Computed values

MACE-MPA-0 (machine-learned potential) run on Hf-V-W compound Hf2VW3 (#123) finished: Voigt–Reuss–Hill shear modulus = 48.61 GPa, Young's modulus E in the Hill approximation = 134.5 GPa, elastic stiffness coefficient c11 = 275.5 GPa, elastic stiffness coefficient c12 = 134.8 GPa, elastic stiffness coefficient c13 = 156.6 GPa, elastic stiffness coefficient c33 = 290.5 GPa